Q: What does r²SCAN+rVV10 give for the reaction SiMe3Cl → C3H8ClSi* + H* (by C-H scission; SiMe3Cl = chlorotrimethylsilane) on bare Mo(110) (1.12 nm² cell)?
A: The Bader charge of the reacting Mo atom at the transition state is 0.22 e, the Bader charge of the reacting C atom at the transition state is -1.04 e and the Bader charge of the reacting H atom at the transition state is -0.15 e.